formula & space group & case & method & remark & result \\
\hline
monoclinic HfO$_2$ & - & complex formed by Hf-site Si and the H interstitial, total magnetic moment 0 μB for q = +1 and 1 μB for q = 0 & DD-r2SCAN & one charge is never the lowest (negative U); the host also self-traps holes; such values missed their lab check & vertical emission energy for recombination of a valence band hole with the defect in charge state 0 1.85 eV \\
wurtzite AlN with Ca on 16.7% of the cation sites and Ti on 16.7% of the cation sites & - & (0001) film at 0% biaxial strain, one quasi-random Al32Ca8Ti8N48 cell, uniform polarization reversal through the layered hexagonal structure & r2SCAN & the same calculation in r2SCAN+rVV10 missed its lab check; real films switch at far lower fields & intrinsic switching field from the maximum slope of the energy path, forward 31.6 MV/cm; E$_c$,int from the path's maximum slope, backward direction 29.9 MV/cm \\
MgZnO2 (Pmc21) with W on 6.25% of the Zn sites (1.3×10²¹ cm⁻³) & - & ordered alloy, periodic array of neutral dopants, at the undoped r2SCAN lattice, site symmetry 1, no spin-orbit coupling & HSE06 on r2SCAN geometries & not checked against measurements; another form is close in energy, and other methods may prefer it; one dopant per cell can't show mixed charge states & number of free carriers each dopant contributes to the host bands 0.00 \\
zinc-blende GaAs & - & complex formed by a Ga-on-As antisite defect and the H interstitial, lowest formation energy configuration for each q & r2SCAN & the spin is unsure & charge-state +1 relaxation volume, Fermi level pinned to the valence band edge 13.1 Å^3; Ω$_{rel}$ for q = +1 with E$_F$ at the conduction-band minimum 30.9 Å^3; minimum dE_f/dε over defect orientations for biaxial tensile strain in the (001) plane, q = +1, E$_F$ at the VBM -68 meV/%; largest (most positive) strain derivative of the formation energy among defect orientations, (001) biaxial tension, charge state +1, Fermi level at the valence band maximum -68 meV/%; strain derivative of the defect formation energy for uniaxial stress along [110] (tensile strain positive), charge state +1, E$_F$ at the VBM, minimum over defect orientations -77 meV/%; maximum strain derivative of the defect formation energy over orientations, uniaxial tension along [110], charge state +1, Fermi level at the VBM 10 meV/% \\
gas-phase protolysis Cu(hfac)(vtms) + HI → Cu(vtms)I + Hhfac & - & Hhfac: hexafluoroacetylacetone (enol), hfac: hexafluoroacetylacetonate, vtms: vinyltrimethylsilane, SiC5H12 & PBE0-D3(BJ)//ωB97X-D3(BJ) & the same calculation in ωB97M-V missed its lab check on activation energies & H(TS) − H(separated reactants) at 298 K on the singlet (S = 0) surface -3.2 kJ mol⁻¹ \\
(111) face of bare silver & - & ordered monolayer of the thiol C11H25NS (R-SH → RS* + ½ H2, R = 11-aminoundecyl) & optB88-vdW on rev-vdW-DF2 geometries & this kind of calculation missed its lab check; without the metal adatoms that real thiolates bind & grafting density giving the lowest per-molecule energy (of 3.97, 4.63 and 5.56) 4.63 molecules/nm² \\
the transition state for diffusion of S into the Ta(110) surface & - & 1.6 S atoms/nm², between its most stable site on the surface and that up to 2.15 Å deep & rev-vdW-DF2 & the saddle leads to a state with a displaced host atom & S vibrational frequency (lower of two transverse modes, frozen lattice) 298 cm⁻¹; higher frequency of the two S modes orthogonal to the reaction coordinate in a rigid host 429 cm⁻¹ \\
MgZnO$_2$(Pmc21):F_O 6.25%, 2.6×10²¹ cm⁻³ & - & ordered alloy, periodic array of neutral dopants, site beside 2 Mg and 2 Zn, at the undoped r2SCAN lattice, site symmetry m, no spin-orbit coupling & LAK on r2SCAN geometries & not checked against measurements; another form is close in energy, and other methods may prefer it & rigid-band E$_F$ − E$_{CBM}$ of the pure host at equal electron concentration 1.553 eV; rigid-band DOS at E$_F$ of the host at the same n-type carrier concentration 3.4e+21 per eV per cm³ \\
alpha-quartz SiO$_2$ & P3$_2$21, No. 154 & complex formed by O-site S and the H interstitial, charge 0, spin 1/2, about C1 symmetry, nucleus: S with 2 Si at 2.08 to 2.09 Å and 1 H at 2.21 Å, part of the defect, 2.21 Å from the atom with the most spin & PBEsol on HSE06 geometries & this charge is never the stable one; the sign means little, as η is near 1 & ³³S nuclear quadrupole coupling constant -15.2 MHz \\
cubic Sc2O3 & Ia-3 & vacancy of O, net spin 1 μB at charge +1 and 0 μB at charge 0 & HISS & such values missed their lab check & E$_{em}$ for electron capture at q = +1 (vertical, if radiative) 0.88 eV; vertical photoionization energy for electron emission from charge state 0 2.73 eV; vertical emission energy for recombination of a valence band hole with the defect in charge state 0 3.92 eV; E$_{opt}$ (vertical), hole photoionization to the valence band from charge +1 5.78 eV \\
TiO$_2$ in the rutile structure with Ti partially replaced by Dy and Ta (1 and 1, respectively, in 16 formula units) & - & most stable configuration found, cell and ions fully relaxed, Cm symmetry, ideal rutile axes (a ≤ b) & LDA & the same calculation in r2SCAN+rVV10 missed its lab check; the rutile cell can't hold a distortion that may lower it; functionals disagree on how polar it is; the cell is polar, so this may be a frozen ferroelectric's response; undoped rutile TiO2 comes out much too soft & soft-mode frequency along the a axis 33 cm⁻¹; frequency of the b-polarised soft phonon 33 cm⁻¹; frequency of the soft mode polarized along c 35 cm⁻¹; Δε$_{soft}$/ε$_{ion}$ along a 0.40; proportion of the ionic dielectric response along b arising from the soft phonon 0.40; Δε$_{soft}$/ε$_{ion}$ along c 0.89 \\
PtAl$_2$ & Fm-3m, No. 225 & vacancy-assisted vanadium migration, substitutional on the Al site, paired with V_Al & optB86b-vdW on r2SCAN geometries & not checked against measurements; activation energies built on it missed their lab check & activation energy for migration in three dimensions 0.97 eV; highest saddle-point energy for solute jumps, relative to the most stable solute–vacancy pair 0.96 eV \\
intact Si-O bond near the HfO$_2$/SiO$_2$/Si(110) interface & - & 1.0 Å into the amorphous SiO2 from interface 1, the upper (110) face of Si against SiO2, total charge 0, reaction: among the atoms of Si-O + H2, a step that breaks H-H and forms O-H and Si-H & r2SCAN+rVV10 + transition-state theory with a kT/h prefactor & one path at one site in one model; a more direct path may be much lower; may include a change elsewhere in the stack; the reactants have a lower arrangement; not checked against measurements & log10(k$_f$/s⁻¹) with zero-point energy correction at 125 °C -5.0; log10(k$_f$/s⁻¹) with zero-point energy correction at 400 °C 2.6 \\
SiO$_2$ layer on Si(001) (model no. 2) & - & Si dangling bond (backed by three Si, a centre of the Pb family) with added H near the interface, 1.3 Å deep in Si, measured from interface 2 & HISS & one site in one model; a lower structure may be missing; the same calculation in HSE06 missed its lab check & binding energy of H relative to a free H atom (positive if bound), charge state 0 before and after binding 3.45 eV; energy gained on binding a free hydrogen atom when the Fermi level lies at the valence band maximum of silicon 3.45 eV; binding energy E$_b$ with respect to a free H atom (E$_F$ at Si mid-gap, E$_b$ > 0 if bound) 3.45 eV; energy gained on binding a free hydrogen atom when the Fermi level lies at the conduction band minimum of silicon 3.12 eV \\
a-CaMgSi$_2$O$_6$ & - & one Ar atom, at one cell's bottleneck, in a ring of 2 Mg, 4 Si and 6 O atoms, centred 1.27 Å from the nearest atom of the undisturbed glass, closest contact Ar to O 2.69 Å, at the transition state & r2SCAN+rVV10 & a learned potential made the glass; bonds of the glass change; the top is approximate, as no saddle converged & highest harmonic frequency of the guest (host atoms fixed) 250 cm⁻¹; 2nd highest harmonic normal-mode frequency of the gas species with the glass network fixed 160 cm⁻¹ \\
Ru(0001)-(2×2) with 0.25 ML of O in hcp sites & - & surface Ru atom (bonded to O and 9 Ru, and to Si of the adsorbate; 1.1 Å below the adsorbate-free surface's top heavy atom) beside the adsorbed product of the step Si2Cl6 → SiCl3* + SiCl3* (SiCl3 = trichlorosilyl), areal coverage of 0.99 per square nanometer & r2SCAN+rVV10 & the product may have lower forms & d(Ru–O) 2.06 Å; d$_{min}$(Ru–Ru) 2.61 Å; max. Ru-Ru bond distance 2.85 Å; Ru(surface)-Si(adsorbate) bond distance 2.29 Å \\
amorphous Ga2O3 & - & O atom (bonded to 3 Ga; 2.74 Å from the defect) at interstitial H (charge -1; as H on metal; nearest metals Ga at 1.7 Å, Ga at 1.9 Å, Ga at 2.8 Å, Ga at 3.2 Å and Ga at 3.3 Å) & r2SCAN & such values missed their lab check; a learned potential made the glass; usually not the lowest form at this charge & ¹⁷O C_Q 6.59 MHz; EFG asymmetry parameter η 0.10 \\
F-covered AlN(0001), 3 F per 4 top-layer Al & - & etch step *AlF2 + *N + HF(g) + H2O(g) → *AlF2-F + *N-H + H2O(g) (HF splitting its H-F bond over AlF2 and N, with H2O as the proton's relay), computational cell spanning 1.00 nm² in the surface plane & r2SCAN+rVV10 & not checked against measurements; other bonds change too; the polar slab has an unscreened field; the product isn't quite the equation's & ΔE (separated reactants → separated products) -0.47 eV; reaction energy from separated reactants to adsorbed products -2.96 eV; desorption energy E$_{des}$ of the volatile product 2.49 eV \\
adsorbed Si$_2$Cl$_6$ on bare Pd(111) & - & coverage 0.95 per nm², reacted: split into SiCl3 (on Pd), 2 × Cl (on Pd) and SiCl (on Pd), 1 Si-Si and 2 Si-Cl bonds opened & r2SCAN+rVV10 & this method missed its lab check; other products may be lower & reactive adsorption energy relative to the gas-phase molecule (negative = exothermic) -4.71 eV \\
wet-etch step in which aqueous OH⁻ breaks the Ge-Si bond of the SiGe cluster model GeH$_2$(SiH$_3$)-SiH$_3$ & - & 4 additional explicit water molecules, 1 M etchant, associative pathway, not the lowest path found & r2SCAN-D4/SMD//B3LYP-D4 & this method missed its lab check; ωB97M-V's barriers for Ge and SiGe are far above those from measured etch rates & Gibbs free energy barrier at 25 °C (largest rise from the reactants or any preceding minimum) 123.4 kJ mol⁻¹ \\
SiHCl$_3$(ads) → SiCl$_3$(ads) + H(ads) on MoSi$_2$(112) (tetragonal, Si termination, Br precoverage 6.5 nm⁻²) & - & 1.24 nm² of surface per periodic cell & harmonic transition-state theory on optB88-vdW//rev-vdW-DF2 & the same calculation in rev-vdW-DF2 missed its lab check on clean surfaces' barriers; the surface itself rearranges; the layer rearranges into a lower form than its reference; the layer has a lower arrangement that the search missed; counts from the reactant's rearranged layer; the top may be too high, as its layer is in a higher form than the reactant's; may be too fast, as any rise to the separated fragments isn't counted & 200 °C forward rate constant, log10(k/s⁻¹) -5.1; 300 °C forward rate constant, log10(k/s⁻¹) -2.1; 400 °C forward rate constant, log10(k/s⁻¹) 0.0 \\
layered hexagonal phase of ZnO with hafnium on 2.08% of the cation sites and a compensating cation-vacancy concentration of 2.08% of those sites, constrained to stay flat & - & σ = 0, single SQS configuration, Zn$_{46}$HfO$_{48}$ & r2SCAN+rVV10 & - & Q$_{Bader}$(Zn), mean 1.31 e; Q$_{Bader}$(Hf), mean 2.61 e; Q$_{Bader}$(O), mean -1.31 e \\
cubic GaSb & - & Ga-site Re, chemical potentials referenced to the elemental phases & rev-vdW-DF2 with HSE06 band edges & an unsure finite-size correction; not checked against measurements & defect formation energy at mid-gap 3.38 eV; lowest-formation-energy charge state at midgap 0.00 e \\
gas-phase protolysis Ti(CH3)2Cp2 + HI → Ti(CH3)2CpI + CpH & - & - & transition-state theory with Eckart tunneling on ωB97M-V//ωB97X-D3(BJ) & this method missed its lab check on rates & log10 of the per-collision reaction probability at 100 °C in the high-pressure limit -20.1; log10 of the per-collision reaction probability at 200 °C in the high-pressure limit -16.7; log10 of the per-collision reaction probability at 300 °C in the high-pressure limit -14.5; log10 of the per-collision reaction probability at 400 °C in the high-pressure limit -12.9 \\